Calculated properties

[BEEF-vdW] MnFe2Co2 (P-1): DOS within ~0.4 eV of EF = 0.989 states/eV per atom, spin polarization around the Fermi energy = 7.36 %, largest local spin magnetic moment μ_spin = 2.550 μB
[BEEF-vdW] Co2Pt6Ni(010) surface (Fmmm, orthorhombic), t_film = 22.5 Å: magnetic moment = 0.8 μ_B/atom
[PET-MAD-S 1.6 (machine-learned potential)] Zr2Ir6B (P4/mmm, tetragonal), scandium incorporated on the zirconium sublattice, 1-in-8 replacement: substitution energy = 0.0 eV
[PBEsol] RhPt4(10-11) surface (R-3m, rhombohedral), t_film = 7.1 Å: γ_surf = 2.3 J m-2
[LDA] Co3Ni(0001) surface (P6_3/mmc, hexagonal), t_film = 7.9 Å (remark: doubtful: it includes the strain energy of another functional's geometry): γ_surf = 3.0 J m-2
[r2SCAN+D3(BJ)-ATM] Cd5SSe4(100) surface (I-4, tetragonal), t_film = 19.1 Å (remark: doubtful: it includes the strain energy of another functional's geometry): γ_surf = 0.8 J m-2
[HSE06] Ga4P2AsSb (P222_1, orthorhombic), germanium incorporated on the phosphorus sublattice (site 1 of 2), 1-in-8 replacement: theoretical HOMO-LUMO energy gap ΔEHL = 0.000 eV, largest local spin magnetic moment μ_spin = 0.185 μB
[r2SCAN] WPt5Zn4(110) surface (P4/mmm, tetragonal), t_film = 3.9 Å: γ_surf = 2.0 J m-2
[LDA] Ca4Ta4SO13 (Pmma, orthorhombic), well-separated dopants (remark: doubtful: it includes the strain energy of another functional's geometry): energy change ΔE on forming the pair from isolated defects = 0.339 eV
[r2SCAN] CsGdTe4(100) surface (P4/nbm, tetragonal), t_film = 13.5 Å: electron affinity = 3.5 eV
[r2SCAN] Ba2In2AsP (Pmn2_1, orthorhombic): ΔEf = -1.0 eV atom⁻¹
[HSE06] ZrCoPt2, (100)-oriented slab, film thickness ca. 8 Å, Miller indices {110} in the underlying tetragonal lattice, Ni substitution at the outermost Co positions: magnetic moment = 0.2 μ_B/atom
[PBEsol] YbPd2Si (Pnma), (010) surface, 10.3 Å film: work function φ = 4.0 eV
[PBEsol] Sc3Hf5P8 (R-3m), Cl substituting for P (next to 4 Hf and 2 Sc), 6.25% Cl: DOS within ~0.4 eV of EF = 0.360 states/eV per atom
[HSE06] AgAuAl2O4 (P-6m2, hexagonal): theoretical lowest direct bandgap = 2.766 eV
[LDA] RuCoNi(100) surface (I4mm, tetragonal), t_film = 10.2 Å: DOS within ~0.2 eV of EF = 1.726 states/eV per atom, spin polarization around the Fermi energy = -11.38 %, largest local spin magnetic moment μ_spin = 1.751 μB